Simulation summary

amorphous InGaZnO4 (cooled at 3 K/ps), Ga atom (bonded to 4 O; 2.95 Å from the defect) at an O vacancy holding two H (charge +2; as one H on metal and a hydroxyl; the missing O was bonded to 2 In and 1 Zn; nearest metals In at 2.1 Å, Zn at 2.1 Å, In at 2.2 Å, Ga at 2.9 Å and Zn at 3.4 Å) by r²SCAN (remark: not checked against measurements; a learned potential made the glass; without the cell's charged background, about 0.2 eV higher per unit of positive charge; with the core hole its sign may differ) -> initial-state Ga 1s core-level binding energy shift relative to the Ga average in the defect-free film 0.50 eV, ΔE_B(Ga 1s, initial state) with respect to the same site in the defect-free cell 0.28 eV
amorphous In-Ga-Zn-O (In:Ga:Zn = 2:3:1), Ga atom (bonded to 5 O; 2.66 Å from the defect) at interstitial H (charge +1; as a hydroxyl; nearest metals Ga at 2.4 Å, Ga at 2.7 Å, In at 2.7 Å, Zn at 2.8 Å and Ga at 2.9 Å) by r²SCAN (remark: not checked against measurements; a learned potential made the glass; without the cell's charged background, about 0.2 eV higher per unit of positive charge; with the core hole its sign may differ) -> initial-state Ga 1s core-level binding energy shift relative to the Ga average in the defect-free film -0.14 eV, ΔE_B(Ga 1s, initial state) with respect to the same site in the defect-free cell 0.19 eV
amorphous In-Ga-Zn-O (In:Ga:Zn = 1:1:2), Ga atom (bonded to 4 O; 3.95 Å from the defect) at an O vacancy holding one H (charge +1; as H on metal; the missing O was bonded to 2 Ga and 1 Zn; nearest metals Ga at 1.8 Å, Ga at 2.1 Å, Ga at 3.2 Å, Zn at 3.4 Å and Zn at 3.4 Å) by r²SCAN (remark: not checked against measurements; a learned potential made the glass; includes a lasting rearrangement of the glass; without the cell's charged background, about 0.2 eV higher per unit of positive charge; with the core hole its sign may differ) -> initial-state Ga 1s core-level binding energy shift relative to the Ga average in the defect-free film -0.21 eV, ΔE_B(Ga 1s, initial state) with respect to the same site in the defect-free cell -0.03 eV
amorphous In-Ga-Zn-O (In:Ga:Zn = 2:1:1), Ga atom (neighbours O at 1.82, 1.88 and 1.88 Å; H at 1.64 Å; nearest metal Zn at 3.06 Å; 1.64 Å from the defect) at an O vacancy holding one H (charge +1; as H on metal; the missing O was bonded to 1 In, 1 Ga and 1 Zn; nearest metals Ga at 1.7 Å, Zn at 2.1 Å, In at 2.1 Å, In at 3.6 Å and In at 3.8 Å) by r²SCAN (remark: not checked against measurements; a learned potential made the glass; without the cell's charged background, about 0.2 eV higher per unit of positive charge; with the core hole its sign may differ) -> initial-state Ga 1s core-level binding energy shift relative to the Ga average in the defect-free film 0.37 eV, ΔE_B(Ga 1s, initial state) with respect to the same site in the defect-free cell 0.68 eV
am-Ga2O3, Ga atom (bonded to 4 O; 3.92 Å from the defect) at an O vacancy (charge 0; the missing O was bonded to 4 Ga; nearest metals Ga at 1.5 Å, Ga at 1.8 Å, Ga at 2.3 Å, Ga at 2.3 Å and Ga at 3.4 Å) by r²SCAN (remark: not checked against measurements; a learned potential made the glass; with the core hole its sign may differ) -> initial-state Ga 1s core-level binding energy shift relative to the Ga average in the defect-free film 0.02 eV, ΔE_B(Ga 1s, initial state) with respect to the same site in the defect-free cell -0.24 eV
amorphous GaZnO_x (Ga/Zn = 1/1), Ga atom (bonded to 3 O and 1 H; to 4 O without the defect; 1.49 Å from the defect) at an O vacancy holding one H (charge -1; as H on metal; the missing O was bonded to 2 Ga and 2 Zn; nearest metals Ga at 1.5 Å, Ga at 1.6 Å, Zn at 1.9 Å, Zn at 2.4 Å and Zn at 2.9 Å) by r²SCAN (remark: not checked against measurements; a learned potential made the glass; metals trap two of the electrons, and in HSE06 such forms are almost never as stable as charge +1; without the cell's charged background, about 0.2 eV higher per unit of positive charge; with the core hole its sign may differ) -> initial-state Ga 1s core-level binding energy shift relative to the Ga average in the defect-free film -0.08 eV, ΔE_B(Ga 1s, initial state) with respect to the same site in the defect-free cell 0.12 eV
amorphous In-Ga-Zn oxide (In:Ga:Zn = 1:2:1), Ga atom (bonded to 4 O; 3.14 Å from the defect) at an O vacancy holding one H (charge -1; as H on metal; the missing O was bonded to 1 In, 2 Ga and 1 Zn; nearest metals Zn at 1.8 Å, In at 2.2 Å, Ga at 2.4 Å, Ga at 3.1 Å and Zn at 3.4 Å) by r²SCAN (remark: not checked against measurements; a learned potential made the glass; it may ionize in a larger cell; metals trap two of the electrons, and in HSE06 such forms are almost never as stable as charge +1; without the cell's charged background, about 0.2 eV higher per unit of positive charge; with the core hole its sign may differ) -> initial-state Ga 1s core-level binding energy shift relative to the Ga average in the defect-free film -0.14 eV, ΔE_B(Ga 1s, initial state) with respect to the same site in the defect-free cell 0.04 eV
amorphous In-Ga-Zn-O (In:Ga:Zn = 3:1:2), Ga atom (bonded to 5 O; to 4 O without the defect; 3.56 Å from the defect) at interstitial H (charge -1; as H on metal; nearest metals Zn at 1.8 Å, In at 1.9 Å, Zn at 2.5 Å, In at 2.7 Å and Ga at 3.3 Å) by r²SCAN (remark: not checked against measurements; a learned potential made the glass; usually not the lowest form at this charge; includes a lasting rearrangement of the glass; without the cell's charged background, about 0.2 eV higher per unit of positive charge; with the core hole its sign may differ) -> initial-state Ga 1s core-level binding energy shift relative to the Ga average in the defect-free film 0.03 eV, ΔE_B(Ga 1s, initial state) with respect to the same site in the defect-free cell -0.36 eV
amorphous In-Ga-Zn oxide (In:Ga:Zn = 5:1:6), Ga atom (bonded to 5 O; 3.78 Å from the defect) at an O vacancy (charge 0; the missing O was bonded to 3 In and 1 Zn; nearest metals In at 1.5 Å, Zn at 1.8 Å, In at 2.3 Å, In at 2.9 Å and Zn at 3.3 Å) by r²SCAN (remark: not checked against measurements; a learned potential made the glass; with the core hole its sign may differ) -> initial-state Ga 1s core-level binding energy shift relative to the Ga average in the defect-free film 0.19 eV, ΔE_B(Ga 1s, initial state) with respect to the same site in the defect-free cell 0.14 eV
amorphous InGaO_x (In/Ga = 1/5), Ga atom (bonded to 6 O; 3.52 Å from the defect) at interstitial H (charge -1; as H on metal; nearest metals Ga at 1.6 Å, In at 2.5 Å, Ga at 3.0 Å, Ga at 3.2 Å and Ga at 3.5 Å) by r²SCAN (remark: not checked against measurements; a learned potential made the glass; usually not the lowest form at this charge; without the cell's charged background, about 0.2 eV higher per unit of positive charge; with the core hole its sign may differ) -> initial-state Ga 1s core-level binding energy shift relative to the Ga average in the defect-free film -0.16 eV, ΔE_B(Ga 1s, initial state) with respect to the same site in the defect-free cell -0.02 eV
amorphous In-Ga-Zn oxide (In:Ga:Zn = 4:1:1), Ga atom (bonded to 6 O; 2.44 Å from the defect) at interstitial H (charge +1; as a hydroxyl; nearest metals Ga at 2.4 Å, In at 2.6 Å, In at 2.6 Å, In at 2.9 Å and Ga at 3.2 Å) by r²SCAN (remark: not checked against measurements; a learned potential made the glass; without the cell's charged background, about 0.2 eV higher per unit of positive charge; with the core hole its sign may differ) -> initial-state Ga 1s core-level binding energy shift relative to the Ga average in the defect-free film 0.10 eV, ΔE_B(Ga 1s, initial state) with respect to the same site in the defect-free cell 0.24 eV
amorphous In-Ga-Zn oxide (In:Ga:Zn = 4:2:3), Ga atom (bonded to 4 O; 3.12 Å from the defect) at interstitial H (charge -1; as a hydroxyl; nearest metals Zn at 2.6 Å, In at 2.6 Å, In at 2.7 Å, Ga at 2.8 Å and Ga at 3.1 Å) by r²SCAN (remark: not checked against measurements; a learned potential made the glass; it may ionize in a larger cell; metals trap two of the electrons, and in HSE06 such forms are almost never as stable as charge +1; without the cell's charged background, about 0.2 eV higher per unit of positive charge; with the core hole its sign may differ) -> initial-state Ga 1s core-level binding energy shift relative to the Ga average in the defect-free film -0.14 eV, ΔE_B(Ga 1s, initial state) with respect to the same site in the defect-free cell 0.10 eV
amorphous In-Ga oxide (In:Ga = 1:2), Ga atom (bonded to 5 O; 3.47 Å from the defect) at an O vacancy holding two H (charge 0; as two H on metals; the missing O was bonded to 1 In and 2 Ga; nearest metals Ga at 1.9 Å, In at 2.4 Å, In at 3.1 Å, Ga at 3.3 Å and Ga at 3.4 Å) by r²SCAN (remark: not checked against measurements; a learned potential made the glass; includes a lasting rearrangement of the glass; with the core hole its sign may differ) -> initial-state Ga 1s core-level binding energy shift relative to the Ga average in the defect-free film 0.02 eV, ΔE_B(Ga 1s, initial state) with respect to the same site in the defect-free cell 0.02 eV
amorphous In-Ga-Zn oxide (In:Ga:Zn = 2:2:1), Ga atom (bonded to 4 O; 2.32 Å from the defect) at interstitial H (charge -1; as a hydroxyl; nearest metals Ga at 2.3 Å, In at 2.4 Å, In at 2.4 Å, Zn at 2.5 Å and Ga at 2.5 Å) by r²SCAN (remark: not checked against measurements; a learned potential made the glass; it may ionize in a larger cell; metals trap two of the electrons, and in HSE06 such forms are almost never as stable as charge +1; without the cell's charged background, about 0.2 eV higher per unit of positive charge; with the core hole its sign may differ) -> initial-state Ga 1s core-level binding energy shift relative to the Ga average in the defect-free film -0.14 eV, ΔE_B(Ga 1s, initial state) with respect to the same site in the defect-free cell 0.20 eV
amorphous In-Ga-Zn-O (In:Ga:Zn = 1:4:1), Ga atom (bonded to 4 O; 3.04 Å from the defect) at interstitial H (charge +1; as a hydroxyl; nearest metals In at 2.5 Å, In at 2.7 Å, Ga at 3.0 Å, In at 3.2 Å and In at 3.3 Å) by r²SCAN (remark: not checked against measurements; a learned potential made the glass; without the cell's charged background, about 0.2 eV higher per unit of positive charge; with the core hole its sign may differ) -> initial-state Ga 1s core-level binding energy shift relative to the Ga average in the defect-free film -0.20 eV, ΔE_B(Ga 1s, initial state) with respect to the same site in the defect-free cell 0.09 eV
amorphous InGaO_x (In/Ga = 1/1), Ga atom (bonded to 4 O; 3.84 Å from the defect) at interstitial H (charge -1; as H on metal; nearest metals In at 1.9 Å, In at 2.3 Å, In at 2.7 Å, In at 3.2 Å and Ga at 3.4 Å) by r²SCAN (remark: not checked against measurements; a learned potential made the glass; usually not the lowest form at this charge; without the cell's charged background, about 0.2 eV higher per unit of positive charge; with the core hole its sign may differ) -> initial-state Ga 1s core-level binding energy shift relative to the Ga average in the defect-free film 0.54 eV, ΔE_B(Ga 1s, initial state) with respect to the same site in the defect-free cell -0.02 eV